- TaWO4 (I4_1md): DFT-r2SCAN magnetic moment 0.00 μB/atom
- Mn2GaSb (P4/nmm): DFT-r2SCAN magnetic moment 0.00 μB/atom
- AcAgCdSb2 (P3m1): r²SCAN+rVV10 magnetic moment 0.00 μB/atom
- YCuAlP (P2_1/m): r²SCAN+rVV10 magnetic moment 0.00 μB/atom
- Ba2RuO6 (C2/m): DFT-r2SCAN magnetic moment 0.34 μB/atom
- Ba2LaTi3H3O6 (P-3m1): DFT-r2SCAN magnetic moment 0.00 μB/atom
- P8O17 (P21/m): r²SCAN+rVV10 magnetic moment 0.00 μB/atom
- Zr2AlSb2 (P1): r²SCAN+rVV10 magnetic moment 0.00 μB/atom